First-principles data

stannite Cu₂CdSiTe₄ | HSE06 | calculated smallest direct gap 1.315 eV
CoPdNi₄ (P3m1, trigonal), -1.2% [112̄0] uniaxial strain | PBEsol | lowest optical phonon frequency at Γ (imaginary shown as negative) 66.32 cm-1
La₄Y₂O₉ (P3m1, trigonal) | PBEsol | Voigt–Reuss–Hill shear modulus 40.09 GPa | Hill-averaged Young's modulus 109.1 GPa | single-crystal elastic constant C11 218.4 GPa | single-crystal elastic constant C12 141.2 GPa | single-crystal elastic constant C13 89.69 GPa
Sc₄Ti₂MgZnN₂ (I4/mmm, tetragonal) | HSE06 | bulk modulus B0 122 GPa
HgZn3S4 (P-43m) | MACE-MPA-0+D3(BJ) (machine-learned potential) | heat of formation -0.7 eV atom⁻¹
MgBeSn₂As₄ (I4̄, tetragonal) | rVV10 | calculated smallest direct gap 0.231 eV
CdZr2Al (P4/mmm) | PET-OMAD-S (machine-learned potential) (remark: without LO-TO splitting) | ω_max(Γ) 322 cm-1
Be₂Zn₂Te₃S (Cm, monoclinic) | PBEsol | heat of formation -0.5 eV atom⁻¹